Li3MgHf8Zr4N16 in I4/mmm, No. 139 | r²SCAN | difference in %R between polarizations (λ = 633 nm): 13 points | average interband ε2 from 800 to 2500 nm: 0.3 | spectrally averaged (700–1350 nm) volume-normalised absorption of a small nanosphere in water: 36.2 μm² per μm³ | spectrally averaged (400–700 nm) volume-normalised absorption of a small nanosphere in water: 8.8 μm² per μm³
Pb2NiWO6 in Pnma, No. 62 | r2SCAN+U | incompressibility: 111 GPa
TiSnO3 in I4/m, No. 87 | r²SCAN | E_f: -2.51 eV atom⁻¹
Sc2Ti5Ge2N10 in P-3m1, No. 164 | r²SCAN | mean atomic volume: 10.5 Å^3/atom
LiLuFeH6 in F-43m | r²SCAN | modulus of rigidity (G): 61 GPa | Young's modulus of elasticity: 147 GPa
YNbN2 in I41/amd, No. 141 | r²SCAN | mean atomic volume: 12.3 Å^3/atom
Zn6GaAlSb4Te5 in P21 | r2SCAN+rVV10 | incompressibility: 50 GPa
tetragonal TlInTe2 in I4/mcm, No. 140, temperature: 600, bands: hse06, carriers: electrons, doping: 19 | perturbation theory (r2SCAN) | high-frequency dielectric constant ε∞ used in the AMSET calculation: 11.2
RbTlAl2O4 in Pbca, temperature: 300 | Boltzmann equation in r2SCAN | mode-averaged phonon linewidth normalized by frequency at 300 K with the r2SCAN meta-GGA: 4.9 % | wave-like tunneling fraction of the lattice thermal conductivity at 300 K calculated with r2SCAN: 52 %
Hf4BiN2 in R-3m, No. 166, (0001) facet | r2SCAN+rVV10 | workfunction: 4.63 eV
P4Se3 in R3m, No. 160, temperature: 600, bands: hse06, carriers: holes, doping: 21 | phonons at Γ and the response to a field (r2SCAN+rVV10) | εs (AMSET input): 5.7 | effective polar-optical-phonon (POP) energy: 26 meV
HfNbV3Mo in R3m, No. 160 | r²SCAN | calculated band gap Eg: 0.00 eV
ordered Zr0.75Ti0.25N in P-3m1, No. 164 | r²SCAN | modulus of rigidity (G): 174 GPa | Young's modulus of elasticity: 428 GPa
LaY3Rh3PtSbTe3 in P63mc, No. 186 | r2SCAN+rVV10 | mean atomic volume: 23.4 Å^3/atom
ordered K2Te1.5S1.5 in P1, No. 1 | DD-RSH-CAM with spin-orbit coupling | calculated band gap Eg: 1.73 eV
Rb4Li6Mg5H7F13 in Pmmm | r2SCAN+rVV10 | incompressibility: 62 GPa
ordered Cd0.5Zn0.5Sb2 in P212121, No. 19 | r²SCAN | ρ_calc: 5.50 g/cm3 | energy relative to competing phases: 11 meV/atom | cohesive energy: 2.19 eV atom⁻¹
Co3RuGa4 in Im-3m, No. 229 | PBEsol | incompressibility: 209 GPa
Ba2Pb in Fm-3m, start: HSE06 | G₀W₀@HSE06 with spin-orbit coupling | G0W0 class margin: 0.42 eV | signed inversion gap at the G0W0 level (negative when bands are inverted): 0.42 eV
Zn3BeSe4 in P-4m2, No. 115 | HSE06 | calculated direct gap Eg^dir: 2.67 eV
Mg7TiNbO6N3 in P3m1, No. 156 | r²SCAN | E_f: -2.48 eV atom⁻¹
Re3Ru2OsB9 in R3m, No. 160 | r2SCAN, with independent particles | thin-film extinction coefficient (k) at λ = 248 nm: 2.36 | film refractive index at 248 nm: 2.89
Ag3TaSe4 in P-43m, No. 215 | HSE06 | net magnetic moment μ: 0.00 μB per atom
RhSnSbO6 in Pc, No. 7 | r²SCAN | E_f: -1.44 eV atom⁻¹
ordered Cs2Ga0.5Al0.5Bi2 in P21/m, No. 11 | r²SCAN | net magnetic moment μ: 0.00 μB per atom
NOF in Pnma, No. 62, (201) facet | r2SCAN+rVV10 | γ_surf: 0.15 J/m2
Pt3SnO8 in P21/c, No. 14, temperature: 900, bands: hse06, carriers: electrons, doping: 19 | strained cells' levels (r2SCAN, without spin-orbit coupling) | deformation potential constant E1 for electrons: 6.9 eV
LiTlTe2 in I-42d, No. 122, temperature: 300 | derived from AMSET without the carriers' screening of phonons (r2SCAN's bands fitted to HSE06's, with spin-orbit coupling), and from the phonons' Boltzmann equation (r2SCAN) | peak p-type ZT at 600 K with the lattice thermal conductivity scaled from 300 K: 0.46
Cs4TiSiAs4 in I222, No. 23, temperature: 300 | Boltzmann equation in PET-OMat, on a structure that the potential relaxed and DFT didn't | average lattice thermal conductivity at 300 K from the Boltzmann transport equation with a machine-learned potential: 0.64 W/(m K) | phonon thermal conductivity in the direction of highest conductivity at 300 K from Boltzmann transport calculations with an ML potential: 1.33 W/(m K) | min. principal κL (300 K, BTE, MLIP): 0.25 W/(m K) | MLIP-based Boltzmann-transport lattice thermal conductivity anisotropy (highest/lowest direction) at 300 K: 5.28 | isotopically pure mean κL at 300 K (MLIP, BTE): 0.64 W/(m K) | mean relative phonon linewidth at 300 K (BTE, machine-learning potential): 3.87 %
delafossite CuTaN2 | r²SCAN | modulus of rigidity (G): 67 GPa | Young's modulus of elasticity: 183 GPa
pyrite-type CdS2 | r2SCAN+rVV10 | E_f: -0.50 eV atom⁻¹
CsMnGaF7 in C2, No. 5 | r2SCANh | calculated direct gap Eg^dir: 2.85 eV | ρ_calc: 4.38 g/cm3 | energy relative to competing phases: 20 meV/atom